First-principles data

Crystal, Symmetry, System, Functional, Energy relative to the Pm order with 42% unlike pairs [meV/atom]
ordered Mg₀.₃₇₅Zn₀.₆₂₅O, "Pm, no. 6", "ordered, space group Pm, 54% unlike pairs", rigid-ion Morse (force field), -0.270